Simulation summary

NaCeSn (P63/mmc); r2SCAN; Fermi-level density of states 0.13 per eV per atom
ScHf₂Pd₄Ge₄ (Immm, no. 71); r2SCAN; Fermi-level density of states 0.45 per eV per atom
Y₃Mg₃PdCuAu (P6̄, no. 174); r2SCAN; Fermi-level density of states 0.77 per eV per atom
Ti₂CuZn₃ (Fmmm, no. 69); r2SCAN; Fermi-level density of states 0.43 per eV per atom
LaMoB₃ (P2₁/m, no. 11); r2SCAN; Fermi-level density of states 0.34 per eV per atom
Ca₇Tl₃N₂ (Cmmm, no. 65); r2SCAN; Fermi-level density of states 0.42 per eV per atom
ordered Zr₀.₂₅Ti₀.₇₅Zn₂ (P3m1, no. 156); r2SCAN; Fermi-level density of states 0.49 per eV per atom
Eu₄AsSe₃ (I4/mmm, no. 139); r²SCAN+rVV10; Fermi-level density of states 1.16 per eV per atom
Ni4Si (I4/m); r2SCAN; Fermi-level density of states 0.88 per eV per atom
Ca₈GaSn₂ (C2/m, no. 12); r2SCAN; Fermi-level density of states 0.44 per eV per atom
Hf₄NiCu (P4/mmm, no. 123); r2SCAN; Fermi-level density of states 0.62 per eV per atom
TiPd₉Zn₂ (P4/mmm, no. 123); r2SCAN; Fermi-level density of states 0.84 per eV per atom
NiAs-type AlP; r2SCAN; Fermi-level density of states 0.096 per eV per atom
SrPd2Au (R-3m); r2SCAN; Fermi-level density of states 0.29 per eV per atom
NdZn (Pm-3m); r2SCAN; Fermi-level density of states 1.05 per eV per atom
Y2RuPt3Al4 (P-4m2); r2SCAN; Fermi-level density of states 0.49 per eV per atom
MgZn₂Ga₇ (Cmmm, no. 65); r2SCAN; Fermi-level density of states 0.32 per eV per atom
Zr₈Fe₂Rh (C2/m, no. 12); r2SCAN; Fermi-level density of states 0.69 per eV per atom
CaCoAgP (P4/nmm, no. 129); r2SCAN; Fermi-level density of states 0.51 per eV per atom
Ag₃GeS₄ (I4̄2m, no. 121); r2SCAN; Fermi-level density of states 0.95 per eV per atom
La₂Pt₃GeSi₄ (P4̄m2, no. 115); r2SCAN; Fermi-level density of states 0.30 per eV per atom
SrRu₃O₁₂ (R3c, no. 161); r2SCAN; Fermi-level density of states 0.62 per eV per atom
Ti6Co5Ir (Immm); r2SCAN; Fermi-level density of states 0.61 per eV per atom
YbNiIr (Imma, no. 74); r2SCAN; Fermi-level density of states 1.81 per eV per atom